Simulation summary

PBEsol on HSE06 geometries gives Ti_Hf-Ba_Hf in monoclinic HfO2 (charge -1, spin 1/2, about C1 symmetry, nucleus: Ba with 8 O at 2.37 to 3.14 Å, part of the defect, 4.39 Å from the atom with the most spin) (remark: this charge is never the stable one; the isotropic part lacks core polarization) an isotropic ¹³⁷Ba hyperfine coupling a of 48.9 MHz and an axial ¹³⁷Ba hyperfine coupling b (A∥ = a + 2b) of 18.0 MHz.